Simulation summary

Compound, Case, Functional, Remark, Segregation energy from a substitutional site in bulk Cu (negative if bound) [eV]
Zn at the Σ11 (113)[1-10] symmetric tilt grain boundary in fcc Cu, "substituting for Cu 1.2 Å from the boundary plane, one solute atom per 0.85 nm²", r2SCAN meta-GGA, this method missed its lab check, -0.05